formula & symmetry & system & method & remark & formation energy E$_f$ [eV] \\
\hline
Li2SnGeS4 & Cm & neutral S vacancy (site 1 of 3), 32-atom cell, from the pure elements & DFT (PBEsol) & - & 1.74 \\
monoclinic Al$_4$Ta$_2$C$_5$ & C2/m & V$_{C}^{0}$ center (next to 4 Al), 33-atom cell, chemical potentials of the pure elements & HSE06 hybrid DFT & doubtful: it includes the strain energy of another functional's geometry & 1.31 \\
monoclinic TiSn$_3$S$_4$Se$_4$ & Pm & V$_{S}^{0}$ center (site 1 of 4), 24-atom cell, chemical potentials of the pure elements & PET-MAD-S 1.6 (machine-learned potential) & doubtful: it includes the strain energy of another functional's geometry & 1.82 \\
tetragonal HfTiIr$_4$Zn$_2$ & P4/mmm & V$_{Hf}^{0}$ center, 32-atom cell, chemical potentials of the pure elements & r2SCAN+SOC & doubtful: it includes the strain energy of another functional's geometry & 5.34 \\